In2Ga3AlN6 [R3] / DFT (r2SCAN) / lattice constant a: 5.707 angstrom / lattice parameter c: 16.01 angstrom
Pd6Ag2B [Fm-3m] / DFT (PBEsol) (remark: doubtful) / density of electronic states g(E) within roughly 0.4 eV on either side of the Fermi level: 0.537 states/eV per atom